Calculated properties

H2O on Co(0001) with every fcc hollow filled by H, not dissociated, surface concentration 1.19E14 cm-2
functional: r2SCAN+rVV10
minimum nonbonded O(ads)···Co(surf) distance: 3.33 Å
largest O-H bond length change upon adsorption: 0.002 Å